Simulation summary

InGaSe2 (Cm) by HSE06@PBE => calculated direct band gap 1.157 eV
Al3GaTe2Se2, sheet by vdW-DF2 (remark: doubtful: it includes the strain energy of another functional's geometry) => mixing enthalpy ΔH_mix with respect to Al2TeSe and Ga2TeSe in the same 2D structure 8.541 meV per atom